Calculated properties

Cd4P6ICl [C2] was studied in DFT (PBEsol), where its density equals 4.859 g/cm^3, its avg. NN distance r$_{NN}$ equals 2.415 Å, its unit-cell edge length a equals 8.102 Å, its b-axis length equals 9.141 Å, its c equals 7.482 Å and its ∠(a, c) of the conventional cell equals 100.3 °. Within DFT (PBE), K8Ag2Au2Bi3Sb [Cm] is found to have a density of 4.777 g/cm^3, an avg. NN distance r$_{NN}$ of 3.197 Å, a unit-cell edge length a of 15.41 Å, a b-axis length of 10.76 Å, a c of 8.239 Å and a ∠(a, c) of the conventional cell of 121.7 °. Within DFT (PBEsol), Li$_{4}$La$_{4}$Si$_{5}$Ge [Cm] is found to have a density of 4.626 g/cm^3, an avg. NN distance r$_{NN}$ of 2.692 Å, a unit-cell edge length a of 18.67 Å, a b-axis length of 4.472 Å, a c of 6.848 Å and a ∠(a, c) of the conventional cell of 90.00 °. Within r2SCAN meta-GGA, Li$_{2}$AgIn$_{2}$ [R3m] is found to have a density of 6.135 g/cm^3, an avg. NN distance r$_{NN}$ of 2.830 Å, a unit-cell edge length a of 4.739 Å, a c of 14.67 Å, an average nearest-neighbor distance around Li (CN = 8) of 2.924 Å and an average nearest-neighbor distance around Ag (CN = 8) of 2.869 Å. Within DFT (PBEsol), SnGe$_{2}$O$_{6}$ [C2] is found to have a density of 4.524 g/cm^3, a unit-cell edge length a of 9.108 Å, a b-axis length of 4.940 Å, a c of 5.872 Å, a ∠(a, c) of the conventional cell of 90.11 ° and an average nearest-neighbor distance around Sn (CN = 4) of 1.954 Å. AlB$_{3}$Sb$_{3}$As [R3m] was studied in DFT (PBEsol), where its density equals 5.348 g/cm^3, its avg. NN distance r$_{NN}$ equals 2.249 Å, its unit-cell edge length a equals 7.569 Å, its c equals 9.379 Å, its average nearest-neighbor distance around Sb (CN = 4) equals 2.367 Å and its average nearest-neighbor distance around As (CN = 4) equals 2.228 Å. PdHg$_{2}$Al [Pm] was studied in DFT (PBEsol), where its density equals 11.77 g/cm^3, its avg. NN distance r$_{NN}$ equals 2.644 Å, its unit-cell edge length a equals 6.550 Å, its b-axis length equals 3.423 Å, its c equals 6.748 Å and its ∠(a, c) of the conventional cell equals 94.25 °. Within DFT (PBE), BaPb$_{3}$S$_{2}$O$_{10}$ [Cm] is found to have a density of 5.897 g/cm^3, an avg. NN distance r$_{NN}$ of 1.814 Å, a unit-cell edge length a of 14.13 Å, a b-axis length of 5.855 Å, a c of 7.427 Å and a ∠(a, c) of the conventional cell of 115.7 °. InAlGa2O6 [R3] was studied in DFT (PBEsol), where its density equals 6.183 g/cm^3, its avg. NN distance r$_{NN}$ equals 1.936 Å, its unit-cell edge length a equals 5.074 Å, its c equals 13.63 Å, its average nearest-neighbor distance around Al (CN = 6) equals 1.932 Å and its average nearest-neighbor distance around Ga (CN = 6) equals 2.020 Å. Within DFT (PBEsol), HfAl$_{2}$Ru$_{3}$ [P$\bar{3}$m1] is found to have a density of 10.36 g/cm^3, an avg. NN distance r$_{NN}$ of 2.598 Å, a unit-cell edge length a of 4.339 Å, a c of 5.267 Å, an average nearest-neighbor distance around Hf (CN = 8) of 2.670 Å and an average nearest-neighbor distance around Al (CN = 8) of 2.640 Å. Within DFT-LDA, Cs$_{4}$Ba$_{5}$Na$_{3}$ [Amm2] is found to have a density of 2.960 g/cm^3, an avg. NN distance r$_{NN}$ of 4.076 Å, a unit-cell edge length a of 13.04 Å, a b-axis length of 8.131 Å, a c of 13.63 Å and an average nearest-neighbor distance around Ba (CN = 6) of 4.052 Å. Within DFT (PBEsol), Ta$_{3}$NbCr$_{8}$ [P3m1] is found to have a density of 10.80 g/cm^3, an avg. NN distance r$_{NN}$ of 2.536 Å, a unit-cell edge length a of 4.841 Å, a c of 7.968 Å, an average nearest-neighbor distance around Ta (CN = 16) of 2.875 Å and an average nearest-neighbor distance around Nb (CN = 16) of 2.876 Å. Within DFT (PBEsol), In$_{2}$TeS$_{2}$ [Cc] is found to have a density of 4.871 g/cm^3, an avg. NN distance r$_{NN}$ of 2.511 Å, a unit-cell edge length a of 7.105 Å, a b-axis length of 12.03 Å, a c of 7.117 Å and a ∠(a, c) of the conventional cell of 109.3 °. Within DFT (PBE), GeZrO$_{4}$ [P4/nbm] is found to have a density of 5.954 g/cm^3, an avg. NN distance r$_{NN}$ of 1.877 Å, a unit-cell edge length a of 5.176 Å, a c of 4.745 Å and an average nearest-neighbor distance around Ge (CN = 4) of 1.807 Å. ZrPbSi$_{3}$Ge$_{5}$ [Imm2] was studied in DFT (PBEsol), where its density equals 5.075 g/cm^3, its avg. NN distance r$_{NN}$ equals 2.467 Å, its unit-cell edge length a equals 4.009 Å, its b-axis length equals 4.010 Å, its c equals 30.36 Å and its average nearest-neighbor distance around Pb (CN = 4) equals 2.678 Å. Within DFT (PBEsol), Mg$_{2}$CdS$_{3}$ [Cmc2$_{1}$] is found to have a density of 3.063 g/cm^3, an avg. NN distance r$_{NN}$ of 2.456 Å, a unit-cell edge length a of 12.15 Å, a b-axis length of 7.016 Å, a c of 6.543 Å and an average nearest-neighbor distance around Cd (CN = 4) of 2.529 Å.